Calculated properties

zirconium gallium silicide ZrGaSi<sub>2</sub> [I4/mmm] / r2SCAN / volume per atom 16 Å³/atom